tetragonal YRuIn₅ (P4/mmm) by r2SCAN meta-GGA → density of states within about 0.2 eV of the Fermi energy 0.380 states/eV per atom
primitive-mixed CuAu Cu₂ZnSnS₄, -3.6% biaxial strain in the (001) plane by rVV10 → density of states within about 0.2 eV of the Fermi energy 0.101 states/eV per atom, energy relative to the unstrained structure 13.90 meV per atom, mean biaxial stress (tension positive) -3.031 GPa
trigonal W₃NbC₂Si₂ (P3m1) by MS0 → density of states within about 0.2 eV of the Fermi energy 0.471 states/eV per atom
tetragonal CsN₂ (I4/mmm) by WC → density of states within about 0.2 eV of the Fermi energy 0.688 states/eV per atom, average band velocity magnitude at E_F 3.673 10⁵ m/s, orientationally averaged unscreened plasma frequency 3.446 eV, intraband plasma frequency ω_p (E ∥ ab) 2.986 eV, intraband plasma energy for polarisation parallel to the c axis 4.220 eV, ρ_0λ averaged over transport directions 17.25 10⁻¹⁶ Ω m²
tetragonal BaPt₂As (I4̄2d) by LAK (remark: doubtful) → density of states within about 0.2 eV of the Fermi energy 0.273 states/eV per atom
orthorhombic V₆MoRh (Cmmm) by r2SCAN meta-GGA → density of states within about 0.2 eV of the Fermi energy 0.844 states/eV per atom
rhombohedral Ag₄CdN₂ (R3̄m) by r2SCAN meta-GGA → density of states within about 0.2 eV of the Fermi energy 0.247 states/eV per atom
La2Rh3Ge (R-3m) by optB88-vdW → density of states within about 0.2 eV of the Fermi energy 0.517 states/eV per atom
rhombohedral PdNi₂Sn₄ (R3̄m) by HSE12 → density of states within about 0.2 eV of the Fermi energy 0.250 states/eV per atom
orthorhombic SnGe (Imm2) by r2SCAN+SOC → density of states within about 0.2 eV of the Fermi energy 0.020 states/eV per atom
monoclinic VMo₂ (C2/m) by r2SCAN meta-GGA → density of states within about 0.2 eV of the Fermi energy 0.538 states/eV per atom
La3FeBi (R3m), +1% biaxial strain in the (0001) plane by HSE06 hybrid DFT → density of states within about 0.2 eV of the Fermi energy 0.681 states/eV per atom, energy relative to the unstrained structure 2.073 meV per atom, mean biaxial stress (tension positive) 1.062 GPa
orthorhombic WV₂Si₆ (C222) by HSE12 → density of states within about 0.2 eV of the Fermi energy 0.151 states/eV per atom
cubic Nb₃Rh (Fm3̄m) by r2SCAN meta-GGA → density of states within about 0.2 eV of the Fermi energy 0.604 states/eV per atom, average band velocity magnitude at E_F 3.773 10⁵ m/s
monoclinic Pt₂Cu₂AsPS₄ (Cm) by vdW-DF-cx → density of states within about 0.2 eV of the Fermi energy 0.089 states/eV per atom
cubic Pt₇Ag (Fm3̄m) by DFT (PBEsol) (remark: doubtful) → density of states within about 0.2 eV of the Fermi energy 1.313 states/eV per atom
rhombohedral Ge₃C (R3̄m), +0.8% biaxial strain in the (0001) plane by HSE06 hybrid DFT → density of states within about 0.2 eV of the Fermi energy 0.059 states/eV per atom, energy relative to the unstrained structure 1.539 meV per atom, mean biaxial stress (tension positive) 1.763 GPa
orthorhombic Ru₂GeSb (Pmc2₁) by r2SCAN meta-GGA → density of states within about 0.2 eV of the Fermi energy 0.319 states/eV per atom
tetragonal Fe₂Ni₃Cu (P4/mmm) by rev-vdW-DF2 → density of states within about 0.2 eV of the Fermi energy 0.754 states/eV per atom, spin polarization near E_F -36.68 %, maximum atom-resolved spin moment 2.480 μ_B
RuMo3CN (Imm2), on the lattice of TiMo3CN by rev-vdW-DF2 → density of states within about 0.2 eV of the Fermi energy 0.569 states/eV per atom
tetragonal TaCoIr₂ (I4̄m2) by WC → density of states within about 0.2 eV of the Fermi energy 0.921 states/eV per atom, average band velocity magnitude at E_F 2.667 10⁵ m/s
trigonal SnCdS₂ (P3̄m1), on the lattice of SnHgS2 by TM → density of states within about 0.2 eV of the Fermi energy 0.200 states/eV per atom, average band velocity magnitude at E_F 4.423 10⁵ m/s
tetragonal CaPd₃B (P4mm) by HSE12s → density of states within about 0.2 eV of the Fermi energy 0.377 states/eV per atom
ZnGe (C2/m) by MS0 → density of states within about 0.2 eV of the Fermi energy 0.208 states/eV per atom, average band velocity magnitude at E_F 9.897 10⁵ m/s